Computed values

Q: What does LDA give for O₄SiSn [P6₃] (remark: doubtful: it includes the strain energy of another functional's geometry)?
A: The E_f is -2.25 eV per atom.

Task: estimate the SevenNet-l3i5+D3(BJ) (machine-learned potential) result for AlGeSbSe [P3m1].
Answer: E_f -0.27 eV per atom

Task: estimate the PBEsol+D3(BJ) result for CaGa₃ [Pm3̄m].
Answer: E_f -0.40 eV per atom

Q: What does AM05 give for GeSi₇Ta₂W₂ [I4mm]?
A: The E_f is -0.49 eV per atom.

Experiment gives YPd (phase not stated) a formation enthalpy of -190 kJ/mol (298 K, high temperature calorimetry).
Q: What does optB88-vdW give for YPd [Cmcm] (remark: doubtful: it includes the strain energy of another functional's geometry)?
A: The E_f is -0.97 eV per atom.

Task: estimate the LDA result for CuPdSn₂ [Fm3̄m].
Answer: E_f -0.08 eV per atom

Q: What does PET-OMat-S+D3(BJ) (machine-learned potential) give for Au₃KNa₂PSb [R3m]?
A: The E_f is -0.40 eV per atom.

Task: estimate the WC result for BeZnGe2As4 [I-4].
Answer: E_f -0.14 eV per atom

Task: estimate the r2SCAN-L result for SSe₃Y₄ [Pm3̄m].
Answer: E_f -1.94 eV per atom

Q: What does r2SCAN+SOC give for NbSi₂Ta₃ [Fmm2]?
A: The E_f is -0.63 eV per atom.

Task: estimate the SCAN+rVV10 result for Al₃NiPtZnZr₃ [P6̄] (remark: doubtful: it includes the strain energy of another functional's geometry).
Answer: E_f -0.90 eV per atom

Task: estimate the MACE-MPA-0 (machine-learned potential) result for Ba₂Cl₂O₂Zn [C2/m].
Answer: E_f -2.38 eV per atom